## 4H-SiC (space group P63mc), H substitutional on C, polytype 4H, site C(k), defect charge -1, H off-site after relaxation, free-carrier scattering excluded, 1E20 defects/cm3
r²SCAN + T-matrix and Boltzmann transport results
remark: this method missed its lab check on dopants that give free carriers; the defect's scattering is probably a little low; rough, as a distortion around the defect is nearly unstable
κL (⊥ c, 300 K): 103 W/m-K
c-axis lattice thermal conductivity κL at room temperature: 102 W/m-K